* alpha-quartz SiO2, P-P pair (P_Si–P_Si), N↑ − N↓ equivalent to 0 μB at q = +2 and 1 μB at q = +1: HISS + one-dimensional multiphonon theory with HSE06 coupling (remark: one charge is never the lowest (negative U); the pair isn't bound at some charges; one vibration describes it poorly; from an extrapolated curve; near or past the s-wave limit, so it only shows fast capture; such values missed their lab check badly, and real capture can be far faster) direct multiphonon-emission cross section for conduction-band electron capture at room temperature, q = +2 1.3e-12 cm²
* bixbyite In2O3 (Ia-3, no. 206), Mo-vacancy pair (Mo_In–Vac_In), at In sites with 6 O neighbors (average 2.19 Å) and 6 O neighbors (average 2.19 Å), spin moment 1 μB in the +3 charge state and 0 μB in the +2 charge state: DD-r²SCAN + one-dimensional multiphonon theory with HSE06 coupling (remark: one charge is never the lowest (negative U); from an extrapolated curve; other routes probably dominate; such values missed their lab check badly, and real capture can be far faster) direct multiphonon-emission cross section for conduction-band electron capture at room temperature, q = +3 3.6e-15 cm²
* zinc-blende ZnS (F-43m), vanadium (V, which isn't a vacancy) on Zn's site, net spin 2 μB at charge +1 and 3 μB at charge 0: r²SCAN + one-dimensional multiphonon theory with HSE06 coupling (remark: other routes probably dominate; such values missed their lab check badly, and real capture can be far faster) hole capture cross section by direct multiphonon emission at room temperature for the defect in charge state 0 1.5e-23 cm²
* HfO2 (Pca21, no. 29), C replacing O (C_O), O site with Hf coordination number 4 and average bond distance 2.18 Å, supercell moment 1 μB for charge +3, 0 μB for charge +2: DD-r²SCAN + one-dimensional multiphonon theory with HSE06 coupling (remark: it has rearranged away from the named sites; other routes probably dominate; such values missed their lab check badly, and real capture can be far faster) direct multiphonon-emission cross section for conduction-band electron capture at room temperature, q = +3 1.9e-24 cm²
* beta-Si3N4, Al-C pair (Al_Si–C_Si), N↑ − N↓ equivalent to 0 μB at q = -1 and 1 μB at q = -2: r²SCAN + one-dimensional multiphonon theory with HSE06 coupling (remark: the pair isn't bound at some charges; such values missed their lab check badly, and real capture can be far faster) direct multiphonon-emission cross section for conduction-band electron capture at room temperature, q = -1 9.8e-20 cm²
* ZnTe (F-43m), vacancy of Te, net spin 1 μB at charge +1 and 0 μB at charge 0: r²SCAN + one-dimensional multiphonon theory with HSE06 coupling (remark: one charge is never the lowest (negative U); one vibration describes it poorly; other routes probably dominate; such values missed their lab check badly, and real capture can be far faster) direct multiphonon-emission cross section for conduction-band electron capture at room temperature, q = +1 1.2e-14 cm²
* rutile TiO2 (P42/mnm, no. 136), Co replacing Ti (Co_Ti), overall spin moment 1 μB when the defect charge is 0, 2 μB when it is -1, metastable arrangement when it is -1: DD-r²SCAN + one-dimensional multiphonon theory with HSE06 coupling (remark: the same atoms are lower as another defect; a lower electronic state was found; depends on the cell's size; the host also self-traps holes; other routes probably dominate; depends on where the coupling is taken; such values missed their lab check badly, and real capture can be far faster) hole capture cross section by direct multiphonon emission at room temperature for the defect in charge state -1 1.1e-18 cm²
* rutile SnO2 (P42/mnm, no. 136), Tc replacing Sn (Tc_Sn), N↑ − N↓ equivalent to 2 μB at q = +1 and 3 μB at q = 0: HISS + one-dimensional multiphonon theory with HSE06 coupling (remark: from an extrapolated curve; depends on where the coupling is taken; such values missed their lab check badly, and real capture can be far faster) hole capture cross section by direct multiphonon emission at room temperature for the defect in charge state 0 7.1e-20 cm²
* HfZrO4 (Pc, no. 7), Sc-H pair (Sc_Hf–H_i), overall spin moment 1 μB when the defect charge is +1, 0 μB when it is 0, metastable arrangement when it is +1: r²SCAN + one-dimensional multiphonon theory with HSE06 coupling (remark: one charge would lose its carrier to a band; the host also self-traps holes; from an extrapolated curve; such values missed their lab check badly, and real capture can be far faster) hole capture cross section by direct multiphonon emission at room temperature for the defect in charge state 0 3.1e-19 cm²
* wurtzite GaN, B-Li pair (B_Ga–Li_Ga), overall spin moment 1 μB when the defect charge is +1, 0 μB when it is 0, metastable arrangement when it is 0: HISS + one-dimensional multiphonon theory with HSE06 coupling (remark: the same atoms are lower as another defect; other routes probably dominate; such values missed their lab check badly, and real capture can be far faster) direct multiphonon-emission cross section for conduction-band electron capture at room temperature, q = +1 1.4e-18 cm²
* wurtzite ZnO, Cu-vacancy pair (Cu_Zn–Vac_Zn), N↑ − N↓ equivalent to 4 μB at q = +1 and 3 μB at q = 0: r²SCAN + one-dimensional multiphonon theory with HSE06 coupling (remark: the spin is unsure; one charge would lose its carrier to a band; such values missed their lab check badly, and real capture can be far faster) hole capture cross section by direct multiphonon emission at room temperature for the defect in charge state 0 9.1e-18 cm²
* zinc-blende GaAs (F-43m), S on As's site next to a vacancy of Ga, net spin 1 μB at charge -1 and 0 μB at charge -2: DD-r²SCAN + one-dimensional multiphonon theory with HSE06 coupling (remark: from an extrapolated curve; other routes probably dominate; such values missed their lab check badly, and real capture can be far faster) hole capture cross section by direct multiphonon emission at room temperature for the defect in charge state -2 7.9e-18 cm²
* zinc-blende InP (F-43m), Ge on P's site, net spin 1 μB at charge 0 and 0 μB at charge -1: DD-r²SCAN + one-dimensional multiphonon theory with HSE06 coupling (remark: from an extrapolated curve; near or past the s-wave limit, so it only shows fast capture; such values missed their lab check badly, and real capture can be far faster) hole capture cross section by direct multiphonon emission at room temperature for the defect in charge state -1 1.4e-13 cm²
* rutile GeO2 (P42/mnm, no. 136), Pd replacing Ge (Pd_Ge), N↑ − N↓ equivalent to 0 μB at q = 0 and 1 μB at q = -1: HISS + one-dimensional multiphonon theory with HSE06 coupling (remark: from an extrapolated curve; such values missed their lab check badly, and real capture can be far faster) direct multiphonon-emission cross section for conduction-band electron capture at room temperature, q = 0 7.9e-16 cm²
* InGaZnO4 (P2/m, no. 10), Sn-vacancy pair (Sn_Ga–Vac_Ga), no cation disorder, net spin moment per supercell 1 μB in charge state -1 and 0 μB in charge state -2: DD-r²SCAN + one-dimensional multiphonon theory with HSE06 coupling (remark: one charge is never the lowest (negative U); such values missed their lab check badly, and real capture can be far faster) direct multiphonon-emission cross section for conduction-band electron capture at room temperature, q = -1 2.7e-19 cm²
* BN (F-43m), vacancy of N, net spin 1 μB at charge +2 and 0 μB at charge +1: DD-r²SCAN + one-dimensional multiphonon theory with HSE06 coupling (remark: other routes probably dominate; such values missed their lab check badly, and real capture can be far faster) hole capture cross section by direct multiphonon emission at room temperature for the defect in charge state +1 3.8e-22 cm²
* 4H-SiC, Mg-P pair (Mg_Si–P_C), on the quasi-cubic site of C and the quasi-cubic site of Si, net spin 2 μB at charge +1 and 1 μB at charge 0: HISS + one-dimensional multiphonon theory with HSE06 coupling (remark: the spin is unsure; from an extrapolated curve; such values missed their lab check badly, and real capture can be far faster) hole capture cross section by direct multiphonon emission at room temperature for the defect in charge state 0 1e-14 cm²
* alpha-Al2O3, La-vacancy pair (La_Al–Vac_O), N↑ − N↓ equivalent to 1 μB at q = -1 and 0 μB at q = -2: DD-r²SCAN + one-dimensional multiphonon theory with HSE06 coupling (remark: the spin is unsure; a lower electronic state was found; depends on where the coupling is taken; such values missed their lab check badly, and real capture can be far faster) direct multiphonon-emission cross section for conduction-band electron capture at room temperature, q = -1 1.1e-17 cm²
* wurtzite AlN, O replacing N (O_N), N↑ − N↓ equivalent to 0 μB at q = +1 and 1 μB at q = 0: r²SCAN + one-dimensional multiphonon theory with HSE06 coupling (remark: one charge is never the lowest (negative U); from an extrapolated curve; such values missed their lab check badly, and real capture can be far faster) direct multiphonon-emission cross section for conduction-band electron capture at room temperature, q = +1 2e-15 cm²
* monoclinic Ga2O3, Zn-H pair (Zn_Ga–H_i), Ga site with O coordination number 4 and average bond distance 1.84 Å, supercell moment 1 μB for charge +1, 0 μB for charge 0: r²SCAN + one-dimensional multiphonon theory with HSE06 coupling (remark: the host also self-traps holes; from an extrapolated curve; such values missed their lab check badly, and real capture can be far faster) hole capture cross section by direct multiphonon emission at room temperature for the defect in charge state 0 6.7e-18 cm²
* zinc-blende GaP (F-43m), As on Ga's site, net spin 0 μB at charge 0 and 1 μB at charge -1: HISS + one-dimensional multiphonon theory with HSE06 coupling (remark: such values missed their lab check badly, and real capture can be far faster) direct multiphonon-emission cross section for conduction-band electron capture at room temperature, q = 0 7.7e-16 cm²
* diamond cubic Si (Fd-3m), Zn on Si's site next to interstitial Cr, net spin 4 μB at charge 0 and 5 μB at charge -1: HSE06 + one-dimensional multiphonon theory (remark: the carrier changes its orbital on the way; depends on where the coupling is taken; such values missed their lab check badly, and real capture can be far faster) direct multiphonon-emission cross section for conduction-band electron capture at room temperature, q = 0 4.8e-16 cm², direct multiphonon-emission cross section for conduction-band electron capture at 150 K, q = 0 1.7e-16 cm², direct multiphonon-emission cross section for conduction-band electron capture at 450 K, q = 0 7.9e-16 cm², direct multiphonon electron capture coefficient at room temperature for the defect in charge state 0 9.9e-09 cm³/s, activation energy of the electron capture cross-section near 300 K, charge state 0 0.04 eV
* zinc-blende CdTe (F-43m), Mo on Cd's site, net spin 2 μB at charge +2 and 3 μB at charge +1: r²SCAN + one-dimensional multiphonon theory with HSE06 coupling (remark: from an extrapolated curve; other routes probably dominate; such values missed their lab check badly, and real capture can be far faster) direct multiphonon-emission cross section for conduction-band electron capture at room temperature, q = +2 5e-19 cm²
* cubic Y2O3 (Ia-3), Sn on Y's site, on the Y site with 6 O neighbours at a mean 2.28 Å, net spin 0 μB at charge -1 and 1 μB at charge -2: HISS + one-dimensional multiphonon theory with HSE06 coupling (remark: one charge is never the lowest (negative U); such values missed their lab check badly, and real capture can be far faster) direct multiphonon-emission cross section for conduction-band electron capture at room temperature, q = -1 5.5e-21 cm²